{"formula": "Na2CdMnCl6", "sg": "R3", "xc": "PBEsol+SOC", "magnetic moment [μB/atom]": 0.50}
{"formula": "V5MnFe4", "sg": "P4/mmm", "case": "(001) plane strained biaxially by +3%, remaining dimensions unchanged", "xc": "MGGAC", "remark": "doubtful", "magnetic moment [μB/atom]": 0.32}